Calculated properties

When the neutral Ni(Mg) defect in tetragonal Mg4RhNi (I422) (24 atoms/cell) is calculated with AM05, the density of states within about 0.4 eV of the Fermi level is 0.572 states/eV per atom. We ran HSE06 on the In(Tl) defect in hexagonal Hf2TlC (P6_3/mmc) (on 1 of 8 sublattice sites) and found that its density of states within about 0.4 eV of the Fermi level is 0.202 states/eV per atom. When cubic ZrCo5 (F-43m) is calculated with LDA, the density of states within about 0.4 eV of the Fermi level is 1.476 states/eV per atom, the spin polarisation near the Fermi level is -66.72 % and the largest spin moment on one atom is 1.656 μB. We ran r2SCAN+D3(BJ)-ATM on orthorhombic ZrVCuAgGa4 (Pmm2) (remark: doubtful: the cells may be in different spin or electronic states, so their differences needn't come from the stated change) and found that its density of states within about 0.4 eV of the Fermi level is 0.579 states/eV per atom. When a neutral H interstitial in V5B2P (I4/mcm) (32-atom cell) is calculated with LDA, the density of states within about 0.4 eV of the Fermi level is 0.398 states/eV per atom. We ran HSE06 on the neutral V(Si) defect (14-fold site) in orthorhombic TiTaNi2Si2 (Amm2) (24 atoms/cell) and found that its density of states within about 0.4 eV of the Fermi level is 0.453 states/eV per atom. When the Zn(Co) defect in tetragonal BaCo2Ge2 (I4/mmm) (10% Zn-doped) is calculated with r2SCAN, the density of states within about 0.4 eV of the Fermi level is 0.605 states/eV per atom. We ran r2SCAN on a neutral Ru vacancy in RuCo2Al3 (P4/mmm) (24-atom cell) and found that its density of states within about 0.4 eV of the Fermi level is 0.380 states/eV per atom. We ran PBEsol on Au substituting for Ni in NiSi2 (I4/mmm) (under -0.75% of biaxial strain in the (001) plane, 25% Au) and found that its density of states within about 0.4 eV of the Fermi level is 0.347 states/eV per atom. We ran r2SCAN+SOC on W2Al3Ge (Amm2) and found that its density of states within about 0.4 eV of the Fermi level is 0.597 states/eV per atom. We ran r2SCAN on tetragonal Mg3Sc12Zr (P4/mmm) and found that its density of states within about 0.4 eV of the Fermi level is 1.461 states/eV per atom. We ran PBEsol on the Hf(Ti) defect in triclinic TiNb4WC4 (P-1) (on 1 of 4 sublattice sites) and found that its density of states within about 0.4 eV of the Fermi level is 0.417 states/eV per atom. When the Hf(Zr) defect in hexagonal Zr2S (P6_3/mmc) (on 1 of 16 sublattice sites) is calculated with GFN1-xTB (tight binding) (remark: doubtful: the cell isn't fully relaxed), the density of states within about 0.4 eV of the Fermi level is 4.166 states/eV per atom. We ran PBEsol on tetragonal Y4ScSe4 (I4/m) and found that its density of states within about 0.4 eV of the Fermi level is 0.617 states/eV per atom. We ran PBEsol on the neutral Sn(Zr) defect in trigonal ZrCuSn (P31m) (27 atoms/cell) and found that its density of states within about 0.4 eV of the Fermi level is 0.461 states/eV per atom. When the Ge(Fe) defect in Heusler Co2FeSi (on 1 of 8 sublattice sites) is calculated with HISS, the density of states within about 0.4 eV of the Fermi level is 0.105 states/eV per atom, the spin polarisation near the Fermi level is 99.71 %, the net spin moment of the cell is 44 μB and the largest spin moment on one atom is 3.375 μB.